Simulation summary

We ran HSE on B3As2Sb (Imm2) (-2.4% biaxial strain in the (010) plane) and found that its calculated smallest direct gap is 1.631 eV. We ran r²SCAN on TiNb$_2$ (Fd$\bar{3}$m) (at the lattice parameters of TiW$_2$) and found that its density of states within about 0.2 eV of the Fermi level is 1.782 states/eV per atom, its Drude plasma energy (mean over directions) is 4.596 eV and its resistivity times mean free path, ρλ (mean over directions) is 6.706 10⁻¹⁶ Ω m². We ran r²SCAN on Bi$_2$S$_3$ (P2$_1$/m) and found that its lowest optical phonon at the zone centre (negative if imaginary) is 40.26 cm⁻¹. We ran GGA-PBEsol on Na$_2$PbSnCl$_6$ (R3) (-1% [0001] uniaxial strain) and found that its lowest optical phonon at the zone centre (negative if imaginary) is 52.99 cm⁻¹, its mean electronic relative permittivity is 3.774, its long-wavelength refractive index (mean over directions) is 1.943 and its birefringence (extraordinary less ordinary index) is -0.007. We ran MACE-MPA-0 (machine-learned potential) on Sn$_6$Si$_3$Ge (R3m) (+0.5% [11$\bar{2}$0] uniaxial strain) and found that its volume is 29.1 Å³ per atom. When YHOSe (P2$_1$/m) ((001) biaxial strain, ε = -3%) is calculated with GGA-PBEsol, the volume is 15.7 Å³ per atom. As measured, unstrained CoFe (CsCl type (B2), Pm-3m) has a saturation moment per atom of 2.35 μB (atomically ordered). We ran GGA-PBEsol on B2 CoFe ((110) biaxial strain, ε = +2.4%) and found that its net magnetic moment is 2.26 μB per atom. When Ce2O2Se (P-3m1) (on the lattice of Ce2O2S) is calculated with LDA+U, the net magnetic moment is 0.40 μB per atom. When Y3PBi2 (P-3m1) is calculated with GGA-PBEsol, the calculated band gap is 0.00 eV. We ran r²SCAN on GdTaO4 (P2/c) (+3% shear strain between [010] and [100]) and found that its largest spin moment on one atom is 6.928 μB, its energy relative to the unstrained cell is 2.582 meV/atom and its shear stress is 2.179 GPa. When Ca$_4$Co (Pm$\bar{3}$m) is calculated with GGA-PBEsol, the formation energy is 0.17 eV per atom. When Zn$_6$SeTe$_5$ (R3) is calculated with GGA-PBEsol, the lowest optical phonon at the zone centre (negative if imaginary) is 41.02 cm⁻¹.